Relaxed structures from a DFT study of Sn on Si's site at the Si core of the 90° Shockley partial in SiC (F-43m)

They can include metastable forms and reference structures, such as a clean host or a free molecule. Learned potentials proposed many of the starting structures, and made any amorphous part.

The defect in the dipole's cell (C288Si287Sn, charge +1, net moment 1 μB), relaxed in r2SCAN:
576
Lattice="15.0888 -15.1411 0.0158 16.9147 15.1411 -0.0209 0 0 12.3218" pbc="T T T"
C 12.056 -10.419 0.01
Si 13.837 -9.781 0.009
C 8.445 -7.884 0.017
C 13.826 -7.886 0.006
Si 15.61 -7.255 0.005
C 15.649 -5.364 0.005
C 20.929 -5.377 0.006
Si 22.701 -4.782 0.022
Si 6.569 -4.716 0.012
Si 17.436 -4.732 0.003
C 22.755 -2.898 0.023
C 27.844 -2.917 0.007
C 6.345 -2.849 0.011
C 12.211 -2.829 0.002
C 17.544 -2.844 0
Si 2.857 -2.198 0.011
Si 14.048 -2.202 0.003
C 2.612 -0.307 0.026
C 14.293 -0.316 0.004
Si 0.802 0.323 0
Si 5.998 0.409 0.014
C 16.275 2.21 -0.003
C 27.268 2.156 0.005
Si 18.079 2.842 -0.006
Si 29.043 2.827 -0.007
Si 12.822 2.897 -0.002
C 18.15 4.731 0
C 23.549 4.682 0.028
C 12.863 4.762 0.005
Si 19.946 5.35 0.004
Si 25.352 5.327 0.004
Si 14.628 5.377 0.002
C 9.339 7.247 -0.003
C 19.959 7.245 0.002
C 14.633 7.253 0.005
Si 11.104 7.855 0.019
Si 16.398 7.886 -0.001
Si 21.746 7.874 0.007
C 11.081 9.716 0.047
C 16.358 9.773 -0.005
C 21.711 9.767 -0.003
Si 12.826 10.356 0.005
Si 18.121 10.406 -0.007
C 18.019 12.297 -0.015
Si 14.467 12.907 -0.018
Si 10.916 0.49 0.13
Si 23.544 2.755 0.065
Si 24.524 -2.322 0.17
C 25.057 -0.499 0.606
Si 8.79 0.559 1.177
C 26.59 -0.494 1.316
C 13.052 -12.938 1.546
Si 14.811 -12.296 1.549
C 14.739 -10.407 1.548
C 20.026 -10.356 1.533
Si 16.504 -9.769 1.547
C 11.135 -7.894 1.549
C 16.493 -7.884 1.545
C 21.775 -7.875 1.538
Si 12.934 -7.26 1.548
Si 23.546 -7.288 1.55
Si 18.262 -7.247 1.544
C 12.974 -5.358 1.549
C 18.295 -5.366 1.543
C 7.556 -5.293 1.546
Si 9.401 -4.705 1.541
Si 14.78 -4.732 1.547
Si 20.069 -4.749 1.545
C 20.153 -2.866 1.539
C 14.89 -2.838 1.549
Si 16.705 -2.204 1.539
C 22.172 -0.38 1.488
C 16.937 -0.318 1.525
Si 18.764 0.312 1.498
Si 30.171 0.311 1.51
C 3.254 2.233 1.533
C 13.643 2.218 1.54
C 18.959 2.2 1.528
C 8.449 2.355 1.474
Si 20.795 2.804 1.533
Si 4.969 2.923 1.516
Si 15.425 2.85 1.539
Si 10.204 2.962 1.526
C 15.492 4.735 1.542
C 20.845 4.709 1.542
C 26.244 4.664 1.539
C 10.221 4.804 1.538
Si 6.693 5.413 1.508
Si 11.991 5.386 1.544
Si 17.273 5.367 1.54
C 17.286 7.257 1.541
C 22.667 7.251 1.549
Si 13.747 7.874 1.547
Si 19.066 7.886 1.54
C 13.712 9.75 1.548
C 19.032 9.783 1.537
Si 15.46 10.394 1.536
Si 20.809 10.423 1.537
C 15.366 12.28 1.524
Si 17.102 12.928 1.524
C 16.888 14.821 1.518
Si 11.133 -9.81 1.552
Si 7.547 -7.235 1.558
C 23.543 -5.442 1.558
Si 25.292 -4.836 1.625
C 3.788 -2.817 1.568
C 9.545 -2.811 1.609
Si 21.927 -2.27 1.553
Si 26.965 -2.329 1.554
Si 5.557 -2.153 1.578
Si 11.385 -2.176 1.557
C 5.315 -0.255 1.608
C 11.745 -0.305 1.592
Si 3.459 0.35 1.563
Si 13.5 0.33 1.559
Si 26.268 2.725 1.551
Si 22.654 5.326 1.568
C 11.988 7.246 1.556
C 25.263 -2.994 1.714
C 24.384 2.107 1.656
Si 23.921 0.233 1.868
C 9.078 -0.271 2.905
C 29.277 -0.338 3.01
Si 21.342 0.27 3.018
Si 27.4 0.264 2.962
Si 7.576 2.968 3.018
C 7.576 4.813 3.046
C 15.713 -12.926 3.089
Si 17.458 -12.281 3.091
C 12.052 -10.427 3.089
C 17.394 -10.4 3.087
Si 13.834 -9.786 3.087
Si 19.145 -9.752 3.082
C 8.445 -7.887 3.097
C 13.827 -7.891 3.086
C 19.131 -7.883 3.083
Si 10.246 -7.252 3.094
Si 15.61 -7.257 3.085
Si 20.894 -7.267 3.08
C 15.651 -5.367 3.084
C 20.905 -5.412 3.084
C 10.277 -5.336 3.093
Si 22.671 -4.842 3.091
Si 12.098 -4.718 3.095
Si 17.437 -4.734 3.083
Si 6.654 -4.642 3.092
C 22.678 -3.017 3.088
C 27.846 -2.904 3.102
C 12.205 -2.816 3.116
C 17.541 -2.846 3.08
C 6.649 -2.67 3.084
Si 2.849 -2.201 3.095
Si 14.047 -2.198 3.099
Si 19.331 -2.221 3.077
Si 8.624 -2.119 3.063
C 2.621 -0.307 3.09
C 14.297 -0.311 3.109
C 19.547 -0.333 3.056
Si 0.815 0.325 3.072
Si 16.108 0.325 3.084
Si 10.865 0.354 3.091
C 11.013 2.24 3.06
C 16.283 2.212 3.077
C 21.658 2.157 3.096
C 27.243 2.162 3.064
C 5.823 2.354 3.063
Si 18.087 2.842 3.072
Si 29.032 2.816 3.06
Si 12.791 2.858 3.075
C 12.845 4.736 3.083
C 18.157 4.735 3.078
C 23.546 4.68 3.129
Si 25.352 5.324 3.086
Si 9.342 5.407 3.073
Si 14.618 5.364 3.081
Si 19.956 5.357 3.082
C 14.627 7.244 3.085
C 9.337 7.257 3.082
C 19.976 7.264 3.079
Si 11.107 7.85 3.101
Si 16.394 7.882 3.081
Si 21.771 7.903 3.084
C 11.09 9.701 3.129
C 16.356 9.769 3.077
C 21.762 9.829 3.075
Si 12.826 10.359 3.094
Si 18.118 10.404 3.075
C 18.014 12.294 3.069
Si 14.462 12.915 3.056
Si 5.99 0.509 3.191
Si 23.533 2.756 3.185
Si 24.358 -2.346 3.266
C 23.845 -0.513 3.73
Si 8.113 0.522 4.265
C 22.306 -0.5 4.404
C 26.733 -0.381 4.547
C 13.038 -12.942 4.621
Si 14.805 -12.301 4.626
C 14.735 -10.412 4.628
C 20.028 -10.36 4.629
Si 11.152 -9.791 4.632
Si 16.501 -9.773 4.626
C 11.148 -7.888 4.629
C 16.49 -7.888 4.625
C 21.776 -7.874 4.622
Si 12.941 -7.258 4.627
Si 18.259 -7.251 4.622
Si 23.546 -7.279 4.638
Si 7.546 -7.236 4.637
C 12.984 -5.361 4.627
C 18.291 -5.374 4.623
C 23.544 -5.426 4.644
C 7.553 -5.302 4.633
Si 20.063 -4.762 4.622
Si 9.373 -4.677 4.63
Si 14.786 -4.734 4.626
C 20.14 -2.89 4.62
C 3.809 -2.828 4.623
C 14.903 -2.844 4.629
C 9.414 -2.738 4.646
Si 21.91 -2.326 4.611
Si 26.958 -2.273 4.631
Si 5.583 -2.154 4.627
Si 16.71 -2.205 4.623
C 16.939 -0.318 4.621
Si 3.418 0.344 4.641
Si 13.445 0.342 4.644
Si 18.744 0.317 4.602
Si 30.149 0.307 4.57
C 3.254 2.232 4.619
C 13.633 2.222 4.62
C 18.948 2.206 4.616
C 8.433 2.325 4.552
Si 15.424 2.849 4.616
Si 20.776 2.82 4.62
Si 26.338 2.804 4.637
Si 4.976 2.917 4.619
Si 10.192 2.91 4.595
C 15.491 4.735 4.621
C 20.839 4.721 4.627
C 26.28 4.708 4.622
C 10.213 4.77 4.609
Si 22.647 5.34 4.649
Si 6.695 5.411 4.595
Si 11.983 5.373 4.625
Si 17.275 5.366 4.619
C 11.985 7.236 4.638
C 17.288 7.256 4.62
C 22.665 7.259 4.63
Si 13.746 7.868 4.627
Si 19.069 7.886 4.62
C 13.714 9.741 4.628
C 19.037 9.781 4.613
Si 15.459 10.395 4.616
Si 20.816 10.42 4.614
C 15.365 12.285 4.603
Si 17.103 12.93 4.604
C 16.886 14.823 4.583
Si 25.301 -4.825 4.683
C 25.277 -2.974 4.739
Si 11.312 -2.164 4.656
C 5.186 -0.283 4.677
C 11.574 -0.273 4.69
C 24.557 2.141 4.741
Si 24.988 0.259 4.953
C 7.829 -0.285 5.985
Si 21.515 0.261 6.047
Si 8.331 -2.149 6.104
C 19.636 -0.336 6.102
C 29.359 -0.341 6.125
Si 27.565 0.262 6.081
C 21.69 2.159 6.137
C 5.87 2.261 6.145
Si 7.581 2.945 6.104
C 7.575 4.795 6.128
Si 9.342 5.392 6.148
C 18.03 12.3 6.145
Si 14.465 12.906 6.143
C 15.708 -12.927 6.168
Si 17.454 -12.281 6.17
C 12.057 -10.424 6.171
C 17.394 -10.396 6.166
Si 13.837 -9.784 6.17
Si 19.144 -9.737 6.161
C 8.445 -7.883 6.178
C 13.829 -7.89 6.167
C 19.137 -7.866 6.162
Si 10.247 -7.252 6.165
Si 15.612 -7.257 6.166
Si 20.905 -7.247 6.161
C 15.654 -5.367 6.166
C 20.928 -5.376 6.166
C 10.281 -5.336 6.153
Si 22.701 -4.783 6.183
Si 6.604 -4.699 6.173
Si 12.101 -4.724 6.163
Si 17.439 -4.733 6.163
C 22.754 -2.898 6.184
C 27.842 -2.918 6.168
C 6.53 -2.802 6.169
C 12.208 -2.828 6.163
C 17.55 -2.844 6.161
Si 2.875 -2.198 6.171
Si 14.048 -2.202 6.163
Si 19.345 -2.219 6.152
C 2.622 -0.308 6.186
C 14.289 -0.315 6.165
Si 0.806 0.323 6.16
Si 16.096 0.324 6.152
Si 6.043 0.373 6.185
C 16.276 2.212 6.158
C 27.267 2.156 6.166
C 11.06 2.342 6.153
Si 18.08 2.844 6.155
Si 23.544 2.756 6.226
Si 29.043 2.824 6.154
Si 12.823 2.9 6.159
C 18.152 4.734 6.161
C 23.549 4.683 6.189
C 12.862 4.763 6.165
Si 25.352 5.328 6.165
Si 14.628 5.378 6.163
Si 19.95 5.355 6.165
C 9.338 7.244 6.158
C 14.634 7.254 6.166
C 19.967 7.254 6.163
Si 11.103 7.854 6.18
Si 16.4 7.888 6.16
Si 21.757 7.887 6.168
C 11.08 9.715 6.208
C 16.362 9.775 6.156
C 21.733 9.791 6.158
Si 12.825 10.355 6.166
Si 18.126 10.409 6.154
Si 24.524 -2.323 6.331
Si 10.928 0.503 6.278
C 25.057 -0.5 6.766
Si 8.788 0.517 7.354
C 26.59 -0.494 7.477
C 9.419 -2.736 7.595
C 22.172 -0.38 7.649
C 8.442 2.324 7.629
C 13.052 -12.939 7.706
Si 14.811 -12.296 7.709
C 14.739 -10.409 7.709
C 20.027 -10.36 7.689
Si 11.134 -9.814 7.71
Si 16.504 -9.77 7.707
C 11.138 -7.901 7.704
C 16.494 -7.885 7.706
C 21.774 -7.874 7.697
Si 12.936 -7.263 7.706
Si 23.545 -7.288 7.71
Si 7.547 -7.235 7.721
Si 18.262 -7.247 7.704
C 12.979 -5.362 7.704
C 18.296 -5.367 7.704
C 23.542 -5.443 7.719
C 7.554 -5.298 7.71
Si 9.375 -4.674 7.668
Si 14.784 -4.734 7.704
Si 20.07 -4.749 7.706
C 20.154 -2.866 7.7
C 3.824 -2.812 7.717
C 14.898 -2.84 7.703
Si 21.928 -2.27 7.714
Si 26.964 -2.33 7.715
Si 11.348 -2.163 7.683
Si 16.709 -2.205 7.697
Si 5.611 -2.147 7.732
C 11.732 -0.298 7.747
C 16.938 -0.318 7.685
Si 3.468 0.348 7.721
Si 13.498 0.335 7.715
Si 18.764 0.313 7.658
Si 30.171 0.31 7.669
C 3.257 2.232 7.692
C 13.642 2.221 7.7
C 18.96 2.201 7.688
Si 26.268 2.725 7.712
Si 20.796 2.806 7.694
Si 4.974 2.916 7.675
Si 15.426 2.852 7.7
Si 10.198 2.951 7.69
C 15.493 4.737 7.702
C 20.846 4.71 7.703
C 26.245 4.664 7.699
C 10.216 4.795 7.699
Si 22.654 5.328 7.728
Si 6.691 5.415 7.666
Si 11.988 5.383 7.706
Si 17.275 5.369 7.701
C 11.987 7.243 7.717
C 17.289 7.259 7.701
C 22.668 7.253 7.711
Si 13.746 7.873 7.707
Si 19.07 7.89 7.701
C 13.712 9.749 7.709
C 19.04 9.788 7.697
Si 15.46 10.394 7.696
Si 20.82 10.429 7.697
C 15.366 12.28 7.682
Si 17.102 12.928 7.681
C 16.887 14.82 7.675
Si 25.291 -4.836 7.786
C 5.33 -0.257 7.77
C 24.384 2.107 7.817
C 25.263 -2.994 7.875
Si 23.921 0.233 8.029
C 9.089 -0.272 9.081
Si 27.4 0.264 9.123
C 15.712 -12.927 9.248
C 12.052 -10.427 9.249
C 17.393 -10.4 9.246
Si 13.835 -9.786 9.248
Si 19.145 -9.751 9.239
C 13.827 -7.891 9.247
C 19.131 -7.882 9.242
Si 10.246 -7.251 9.237
Si 15.611 -7.257 9.245
Si 20.894 -7.267 9.24
C 15.652 -5.367 9.245
C 20.905 -5.412 9.245
C 10.277 -5.335 9.215
Si 12.098 -4.718 9.24
Si 17.437 -4.734 9.243
C 22.678 -3.017 9.25
C 12.207 -2.814 9.235
C 17.542 -2.846 9.24
Si 2.848 -2.2 9.243
Si 14.047 -2.199 9.241
Si 19.331 -2.221 9.238
Si 8.625 -2.117 9.158
C 2.616 -0.307 9.242
C 19.547 -0.333 9.216
C 29.278 -0.338 9.17
Si 0.814 0.324 9.228
Si 16.106 0.325 9.242
Si 21.342 0.27 9.179
C 11.013 2.239 9.223
C 16.283 2.212 9.237
C 27.243 2.162 9.225
C 5.815 2.363 9.226
Si 18.087 2.842 9.233
Si 29.032 2.816 9.22
Si 12.79 2.858 9.238
Si 7.569 2.975 9.173
C 12.844 4.736 9.244
C 18.157 4.735 9.239
C 7.573 4.818 9.2
Si 25.352 5.324 9.247
Si 9.341 5.408 9.235
Si 14.618 5.364 9.242
Si 19.956 5.358 9.243
C 14.627 7.244 9.245
C 9.337 7.257 9.243
C 19.976 7.264 9.241
Si 16.394 7.881 9.241
Si 21.771 7.903 9.247
C 16.356 9.769 9.236
C 21.762 9.83 9.238
Si 18.118 10.404 9.233
C 18.014 12.294 9.22
Si 14.462 12.915 9.215
Si 17.457 -12.281 9.25
C 8.445 -7.887 9.257
Si 22.671 -4.842 9.252
Si 6.654 -4.64 9.257
C 27.846 -2.904 9.262
C 6.65 -2.668 9.263
C 14.291 -0.311 9.265
Si 10.866 0.353 9.262
C 21.658 2.157 9.257
Si 23.533 2.756 9.346
C 23.546 4.68 9.289
Si 11.107 7.85 9.263
C 11.09 9.7 9.29
Si 12.826 10.358 9.255
Si 24.358 -2.346 9.428
Si 5.989 0.516 9.359
C 23.845 -0.513 9.892
Si 8.095 0.562 10.407
C 9.535 -2.809 10.638
C 22.306 -0.5 10.565
C 26.734 -0.381 10.708
Si 30.149 0.308 10.73
C 8.431 2.357 10.699
C 16.886 14.823 10.742
C 13.037 -12.941 10.782
Si 14.805 -12.301 10.787
C 14.735 -10.411 10.789
C 20.025 -10.351 10.788
Si 11.151 -9.788 10.79
Si 16.502 -9.772 10.787
C 11.145 -7.881 10.783
C 16.49 -7.887 10.787
C 21.776 -7.872 10.781
Si 12.939 -7.255 10.785
Si 18.259 -7.251 10.783
Si 23.546 -7.277 10.798
Si 7.546 -7.236 10.799
C 12.98 -5.357 10.782
C 18.29 -5.373 10.785
C 23.545 -5.425 10.805
C 7.555 -5.295 10.797
Si 20.063 -4.763 10.784
Si 25.301 -4.824 10.844
Si 9.397 -4.703 10.759
Si 14.783 -4.732 10.784
C 20.139 -2.89 10.781
C 3.773 -2.832 10.773
C 14.895 -2.842 10.783
Si 21.909 -2.326 10.772
Si 26.959 -2.272 10.792
Si 5.527 -2.151 10.78
Si 11.351 -2.176 10.783
Si 16.706 -2.205 10.781
C 5.157 -0.274 10.832
C 16.936 -0.318 10.78
Si 3.404 0.344 10.797
Si 13.443 0.339 10.807
Si 18.743 0.316 10.762
C 3.247 2.234 10.779
C 13.634 2.219 10.781
C 18.947 2.205 10.777
Si 15.423 2.847 10.778
Si 20.775 2.819 10.781
Si 26.339 2.805 10.798
Si 4.965 2.929 10.778
Si 10.192 2.915 10.757
C 15.49 4.733 10.781
C 20.838 4.719 10.788
C 26.28 4.709 10.783
C 10.215 4.775 10.77
Si 22.647 5.338 10.809
Si 6.693 5.414 10.754
Si 11.984 5.375 10.787
Si 17.273 5.364 10.78
C 11.986 7.238 10.799
C 17.286 7.253 10.78
C 22.664 7.257 10.792
Si 13.746 7.868 10.787
Si 19.065 7.882 10.781
C 13.714 9.741 10.788
C 19.029 9.777 10.773
Si 15.459 10.395 10.776
Si 20.804 10.416 10.774
C 15.365 12.285 10.762
Si 17.102 12.93 10.76
C 25.278 -2.973 10.9
C 11.582 -0.281 10.851
C 24.557 2.141 10.902
Si 24.988 0.259 11.114
C 7.764 -0.109 12.132
Si 21.514 0.261 12.208
Si 27.566 0.263 12.242
C 15.706 -12.927 12.33
Si 17.451 -12.28 12.331
C 17.393 -10.395 12.328
Si 19.143 -9.734 12.323
C 19.137 -7.864 12.324
Si 10.247 -7.252 12.326
Si 20.906 -7.247 12.323
C 10.283 -5.338 12.314
Si 12.102 -4.724 12.324
Sn 8.353 -2.152 12.273
Si 19.341 -2.219 12.313
C 19.634 -0.337 12.262
C 29.36 -0.341 12.286
Si 16.095 0.323 12.313
C 21.689 2.158 12.298
C 5.852 2.288 12.305
C 11.063 2.339 12.313
Si 7.577 2.952 12.263
C 7.574 4.803 12.289
Si 9.342 5.396 12.308
